Simulation summary

compound	symmetry	theory	magnetic moment [Bohr magnetons per atom]
monoclinic La2CuNbO6	P21/c, monoclinic	r²SCAN	0.00